Computed values

Formula & Symmetry & Case & Functional & Result \\
\hline
Al$_4$PdIr$_2$La(10$\bar{1}$0) surface & R$\bar{3}$m & 6.1 Å thick film & DFT-r2SCAN & workfunction 3.42 eV \\
Sc3GeN & P4/mbm & (101) surface, 3.5 Å film & MACE-MPA-0 (machine-learned potential) & surface formation energy 1.39 J/m2 \\